Calculated properties

With r2SCAN+rVV10, we obtain for ZrCa2Te4 in Pbam, No. 55 a formation energy of -1.45 eV per atom.
With r2SCAN meta-GGA, we obtain for MnCoN2 in I-42d, No. 122 a formation energy of -0.24 eV per atom.
With HSE06 hybrid DFT, we obtain for ScZnTlSe3 in R3m, No. 160 a formation energy of -1.21 eV per atom.
With r2SCAN+rVV10, we obtain for KBaBi in P63/mmc a formation energy of -0.94 eV per atom.
Calculations on DyRuSi2 in Pbcm with r2SCAN meta-GGA yield a formation energy of -0.90 eV per atom.
Calculations on TaBa2Sb3 in Pnma, No. 62 with r2SCAN meta-GGA yield a formation energy of -0.78 eV per atom.
Calculations on Al2ZnSiAs4 in I-42m, No. 121 with HSE06 hybrid DFT yield a formation energy of -0.44 eV per atom.
Calculations on Pd6InBi11 in Cm with r2SCAN meta-GGA yield a formation energy of -0.20 eV per atom.
Calculations on Cd2Ca3As4 in C2/m, No. 12 with r2SCAN+rVV10 yield a formation energy of -0.95 eV per atom.
With r2SCAN meta-GGA, we obtain for SnLi2Br6 in P42/mnm, No. 136 a formation energy of -1.16 eV per atom.
Calculations on Ag7MgAl7RuF32 in P1 with r2SCAN meta-GGA yield a formation energy of -2.92 eV per atom.
Calculations on Bi2ThO4Te in P4/mmm with HSE06 hybrid DFT yield a formation energy of -2.00 eV per atom.
With r2SCAN meta-GGA, we obtain for Sc7GaN7 in P3m1 a formation energy of -1.92 eV per atom.
With r2SCAN meta-GGA, we obtain for TaHf2N2 in P4/nmm, No. 129 a formation energy of -1.52 eV per atom.
With r2SCAN+rVV10, we obtain for Cu3SbTe4 in I-42m, No. 121 a formation energy of -0.06 eV per atom.
With r2SCAN+rVV10, we obtain for Ga3RbF8 in P4/nmm, No. 129 a formation energy of -2.80 eV per atom.
Calculations on V4Tc in I4/m with r2SCAN meta-GGA yield a formation energy of -0.25 eV per atom.
Calculations on Ca10(O2)(PO4)6 in P-3 with r2SCAN meta-GGA yield a formation energy of -3.09 eV per atom.
Calculations on Sr3Ru4O16 in P-4 with r2SCAN meta-GGA yield a formation energy of -1.55 eV per atom.
With r2SCAN meta-GGA, we obtain for LaBaSiO3N in Pnma, No. 62 a formation energy of -2.86 eV per atom.
With HSE06+D3, we obtain for In11AuSi12Se36 in P1, No. 1 a formation energy of -0.55 eV per atom.
Calculations on CdLi2GeO4 in I-42m, No. 121 with HSEsol yield a formation energy of -1.86 eV per atom.
Calculations on TiAlCsO4 in Pna21, No. 33 with r2SCAN meta-GGA yield a formation energy of -3.07 eV per atom.
With r2SCAN meta-GGA, we obtain for HgPt4La in Cmmm, No. 65 a formation energy of -0.72 eV per atom.
With r2SCAN meta-GGA, we obtain for SrNdGaO4 in Aem2 a formation energy of -2.96 eV per atom.
With r2SCAN meta-GGA, we obtain for Mo4ThGe2 in Pnnm, No. 58 a formation energy of -0.25 eV per atom.
With r2SCAN meta-GGA, we obtain for GaZn4Ir8Si3 in I4/mmm, No. 139 a formation energy of -0.46 eV per atom.
Calculations on Cs3Nb8O12 in I4mm with DFT (PBEsol) yield a formation energy of -2.12 eV per atom.
With r2SCAN meta-GGA, we obtain for orthorhombic Zn2BaAs2 a formation energy of -0.84 eV per atom.
Calculations on Na2SrBr4 in Pbam with r2SCAN meta-GGA yield a formation energy of -2.03 eV per atom.
With r2SCAN meta-GGA, we obtain for Ru8Ti5Ge3 in Pm-3m, No. 221 a formation energy of -0.78 eV per atom.
With r2SCAN+rVV10, we obtain for InHoTe2 in R-3m, No. 166 a formation energy of -1.13 eV per atom.